Computed values

Formula, Case, Functional, Remark, Result
the reaction SiHF* → SiF* + H* on Si-terminated CoSi2(111), -, harmonic transition-state theory on optB88-vdW//rev-vdW-DF2, the same calculation in rev-vdW-DF2 missed its lab check on barriers, "log10 k_fwd (s⁻¹) at 200 °C 3.0; log10 k_fwd (s⁻¹) at 300 °C 4.8; log10 k_fwd (s⁻¹) at 400 °C 6.0; 300 °C reverse rate constant per site at unit coverages, log10(k/s⁻¹) 5.6"
reaction Al(C2H5)3* → Al(C2H5)2* + C2H5* on Al/Ni-terminated NiAl(110) precovered with 1.8 (Cp) per nm², A = 1.64 nm², harmonic transition-state theory on RPBE//rev-vdW-DF2, "only an estimate, as no saddle converged; may be too fast, as any rise to the separated fragments isn't counted; the reactant is unbound in this method, so this means little", log10 k_fwd (s⁻¹) at 200 °C 12.1; log10 k_fwd (s⁻¹) at 300 °C 12.2; log10 k_fwd (s⁻¹) at 400 °C 12.3
"dissociation of CNH* into NH* and C* on Si-terminated RhSi(011) (MnP structure, lattice parameters b < a < c)", -, harmonic transition-state theory on optB88-vdW//rev-vdW-DF2, "the same calculation in rev-vdW-DF2 missed its lab check on barriers; the barrier may be too low, as DFT didn't follow the whole path", "log10 k_fwd (s⁻¹) at 200 °C -10.9; log10 k_fwd (s⁻¹) at 300 °C -6.7; log10 k_fwd (s⁻¹) at 400 °C -3.7; 300 °C reverse rate constant per site at unit coverages, log10(k/s⁻¹) 4.3"
reaction Ir(hfac)* + O* → Ir(CF3C(O)CC(CF3)O)* + OH* on Ir(211), hfac: hexafluoroacetylacetonate, harmonic transition-state theory on rev-vdW-DF2, this method missed its lab check on barriers, "log10 of the forward rate constant in s⁻¹ at 200 °C, per site at unit coverages 0.3; log10 of the forward rate constant in s⁻¹ at 300 °C, per site at unit coverages 2.6; log10 of the forward rate constant in s⁻¹ at 400 °C, per site at unit coverages 4.2; 300 °C reverse rate constant per site at unit coverages, log10(k/s⁻¹) 2.6"
reaction Mo(N(CH3)2)4* → Mo(N(CH3)2)3* + N(CH3)2* on Mo(110) precovered with 4.6 H per nm², A = 1.75 nm², harmonic transition-state theory on optB88-vdW//rev-vdW-DF2, "the same calculation in rev-vdW-DF2 missed its lab check on clean surfaces' barriers; may be too fast, as any rise to the separated fragments isn't counted", log10 k_fwd (s⁻¹) at 200 °C 12.7; log10 k_fwd (s⁻¹) at 300 °C 12.7; log10 k_fwd (s⁻¹) at 400 °C 12.6; log10 of the unblocked reaction probability per gas-surface encounter at 300 °C (no blocking by the layer) 0.0
the reaction CHCCHCCCHCHO* → CHCCHCCCHCO* + H* on Ru(10-11), -, harmonic transition-state theory on rev-vdW-DF2, this method missed its lab check on barriers, "log10 k_fwd (s⁻¹) at 200 °C 13.0; log10 k_fwd (s⁻¹) at 300 °C 13.0; log10 k_fwd (s⁻¹) at 400 °C 13.0; 300 °C reverse rate constant per site at unit coverages, log10(k/s⁻¹) 6.9; reactive sticking coefficient at 300 °C (log10) 0.0"
dissociation of adsorbed cyclo[CCHCHCHCH] into cyclo[CCCHCHCH]* and H* on Ni/Si-terminated NiSi(111), -, harmonic transition-state theory on RPBE//rev-vdW-DF2, -, "log10 k_fwd (s⁻¹) at 200 °C 5.5; log10 k_fwd (s⁻¹) at 300 °C 6.8; log10 k_fwd (s⁻¹) at 400 °C 7.8; 300 °C reverse rate constant per site at unit coverages, log10(k/s⁻¹) 0.9"
the reaction CHNH2* → CHNH* + H* on Rh(111), -, harmonic transition-state theory on r²SCAN+rVV10//rev-vdW-DF2, the same calculation in rev-vdW-DF2 missed its lab check on barriers; the slab's lower magnetic state isn't used, "log10 k_fwd (s⁻¹) at 200 °C 4.3; log10 k_fwd (s⁻¹) at 300 °C 6.0; log10 k_fwd (s⁻¹) at 400 °C 7.1; 300 °C reverse rate constant per site at unit coverages, log10(k/s⁻¹) 2.9"
surface reaction CO2_ads → CO_ads + O_ads on single-crystal W(110), -, harmonic transition-state theory on r²SCAN+rVV10//rev-vdW-DF2, the same calculation in rev-vdW-DF2 missed its lab check on barriers, "log10 k_fwd (s⁻¹) at 200 °C 11.5; log10 k_fwd (s⁻¹) at 300 °C 11.9; log10 k_fwd (s⁻¹) at 400 °C 12.1; 300 °C reverse rate constant per site at unit coverages, log10(k/s⁻¹) -3.9; reactive sticking coefficient at 300 °C (log10) 0.0"
RuO3(OH)(a) → RuO3(a) + OH(a) at the Al-terminated RuAl(100) surface, -, harmonic transition-state theory on rev-vdW-DF2, this method missed its lab check on barriers, "log10 k_fwd (s⁻¹) at 200 °C 9.7; log10 k_fwd (s⁻¹) at 300 °C 10.3; log10 k_fwd (s⁻¹) at 400 °C 10.7; 300 °C reverse rate constant per site at unit coverages, log10(k/s⁻¹) 10.1"
CH2CHC(ads) → CHCHC(ads) + H(ads) on Si-terminated NiSi2(111), -, harmonic transition-state theory on RPBE//rev-vdW-DF2, -, "log10 k_fwd (s⁻¹) at 200 °C -1.2; log10 k_fwd (s⁻¹) at 300 °C 1.3; log10 k_fwd (s⁻¹) at 400 °C 3.1; 300 °C reverse rate constant per site at unit coverages, log10(k/s⁻¹) 1.7"
surface decomposition of SiBr2CH3* to SiBrCH3* + Br* on the Si termination of tetragonal-phase MoSi2(112), -, harmonic transition-state theory on optB88-vdW//rev-vdW-DF2, the same calculation in rev-vdW-DF2 missed its lab check on barriers, "log10 k_fwd (s⁻¹) at 200 °C 6.9; log10 k_fwd (s⁻¹) at 300 °C 7.9; log10 k_fwd (s⁻¹) at 400 °C 8.5; 300 °C reverse rate constant per site at unit coverages, log10(k/s⁻¹) 5.3"
SiBr2CH3(ads) → SiBrCH3(ads) + Br(ads) on Si-terminated Mo3Si(110), -, harmonic transition-state theory on r²SCAN+rVV10//rev-vdW-DF2, the same calculation in rev-vdW-DF2 missed its lab check on barriers, "log10 k_fwd (s⁻¹) at 200 °C 10.4; log10 k_fwd (s⁻¹) at 300 °C 10.9; log10 k_fwd (s⁻¹) at 400 °C 11.2; 300 °C reverse rate constant per site at unit coverages, log10(k/s⁻¹) 10.4"
C2H5* + O* -> C2H4* + OH* on Co (0001), -, harmonic transition-state theory on rev-vdW-DF2, this method missed its lab check on barriers, "log10 of the forward rate constant in s⁻¹ at 200 °C, per site at unit coverages 4.5; log10 of the forward rate constant in s⁻¹ at 300 °C, per site at unit coverages 6.0; log10 of the forward rate constant in s⁻¹ at 400 °C, per site at unit coverages 7.0; 300 °C reverse rate constant per site at unit coverages, log10(k/s⁻¹) 5.5"
CH3(ads) → CH2(ads) + H(ads) on Si-terminated TaSi2(10-12), -, harmonic transition-state theory on r²SCAN+rVV10//rev-vdW-DF2, the same calculation in rev-vdW-DF2 missed its lab check on barriers, log10 k_fwd (s⁻¹) at 200 °C 4.9; log10 k_fwd (s⁻¹) at 300 °C 6.3; log10 k_fwd (s⁻¹) at 400 °C 7.3
reaction cyclo[C(CH3)CH2CH2CHCH]* → MeCpH* + H* on Pt(111), MeCpH: 1-methylcyclopentadiene, harmonic transition-state theory on RPBE//rev-vdW-DF2, -, "log10 k_fwd (s⁻¹) at 200 °C 5.2; log10 k_fwd (s⁻¹) at 300 °C 6.5; log10 k_fwd (s⁻¹) at 400 °C 7.5; 300 °C reverse rate constant per site at unit coverages, log10(k/s⁻¹) 4.7"
"CH2NH(ads) → CH2(ads) + NH(ads) on δ-Ni2Si(100) with Ni termination, axes b < a < c", -, harmonic transition-state theory on rev-vdW-DF2, this method missed its lab check on barriers, "log10 k_fwd (s⁻¹) at 200 °C -1.0; log10 k_fwd (s⁻¹) at 300 °C 1.5; log10 k_fwd (s⁻¹) at 400 °C 3.3; 300 °C reverse rate constant per site at unit coverages, log10(k/s⁻¹) 3.0; reactive sticking coefficient at 300 °C (log10) -3.1"
the reaction Pt(MeCp)(CH3)3* → Pt(MeCp)(CH3)2* + CH3* on Si-terminated PtSi(011) (axes b < a < c) precovered with 3.8 N(CH3)2 per nm², 1.58 nm² cell, harmonic transition-state theory on RPBE//rev-vdW-DF2, "may be too fast, as any rise to the separated fragments isn't counted; the reactant is unbound in this method, so this means little", log10 k_fwd (s⁻¹) at 200 °C -4.8; log10 k_fwd (s⁻¹) at 300 °C -1.8; log10 k_fwd (s⁻¹) at 400 °C 0.3
dissociation of adsorbed CHOH into adsorbed HCO and H on the Al/Rh-terminated RhAl(110) surface, -, harmonic transition-state theory on RPBE//rev-vdW-DF2, -, "log10 k_fwd (s⁻¹) at 200 °C 10.4; log10 k_fwd (s⁻¹) at 300 °C 10.8; log10 k_fwd (s⁻¹) at 400 °C 11.1; 300 °C reverse rate constant per site at unit coverages, log10(k/s⁻¹) 4.6"
SiH2Cl2* ⟶ SiHCl2* + H* at the Si-terminated (011) facet of IrSi (lattice constants b < a < c), -, harmonic transition-state theory on rev-vdW-DF2, this method missed its lab check on barriers, "log10 k_fwd (s⁻¹) at 200 °C 11.9; log10 k_fwd (s⁻¹) at 300 °C 12.0; log10 k_fwd (s⁻¹) at 400 °C 12.0; 300 °C reverse rate constant per site at unit coverages, log10(k/s⁻¹) -1.7; reactive sticking coefficient at 300 °C (log10) -0.5"
reaction Al(N(CH3)2)(CH3)2* → Al(N(CH3)2)(CH3)* + CH3* on Al-terminated Al3Ta(110), -, harmonic transition-state theory on r²SCAN+rVV10//rev-vdW-DF2, the same calculation in rev-vdW-DF2 missed its lab check on barriers; an earlier saddle may be higher; no saddle was found on the path, "log10 k_fwd (s⁻¹) at 200 °C 12.1; log10 k_fwd (s⁻¹) at 300 °C 12.7; log10 k_fwd (s⁻¹) at 400 °C 13.1; 300 °C reverse rate constant per site at unit coverages, log10(k/s⁻¹) 13.1; reactive sticking coefficient at 300 °C (log10) 0.0"
step in which adsorbed Al(C2H5)2 and adsorbed TiCl4 react to give adsorbed Al(C2H5)2Cl and adsorbed TiCl3 on Al-terminated Al3Ti(110), -, harmonic transition-state theory on RPBE//rev-vdW-DF2, -, "log10 of the forward rate constant in s⁻¹ at 200 °C, per site at unit coverages 6.0; log10 of the forward rate constant in s⁻¹ at 300 °C, per site at unit coverages 7.2; log10 of the forward rate constant in s⁻¹ at 400 °C, per site at unit coverages 8.0; 300 °C reverse rate constant per site at unit coverages, log10(k/s⁻¹) 9.3"
the reaction Mo(NH)(PF3)* → MoN(PF3)* + H* on Mo/N-terminated β-Mo2N(001), -, harmonic transition-state theory on r²SCAN+rVV10//rev-vdW-DF2, "the same calculation in rev-vdW-DF2 missed its lab check on barriers; the barrier may be far too high, as the path may not begin at the reactant's lowest pose", "log10 k_fwd (s⁻¹) at 200 °C -2.3; log10 k_fwd (s⁻¹) at 300 °C 0.5; log10 k_fwd (s⁻¹) at 400 °C 2.5; 300 °C reverse rate constant per site at unit coverages, log10(k/s⁻¹) 2.3"
reaction AlH(N(CH3)3)* → AlH* + N(CH3)3* on Al-terminated γ-TiAl(110), -, harmonic transition-state theory on optB88-vdW//rev-vdW-DF2, the same calculation in rev-vdW-DF2 missed its lab check on barriers, "log10 k_fwd (s⁻¹) at 200 °C 10.0; log10 k_fwd (s⁻¹) at 300 °C 10.6; log10 k_fwd (s⁻¹) at 400 °C 11.1; 300 °C reverse rate constant per site at unit coverages, log10(k/s⁻¹) 7.5"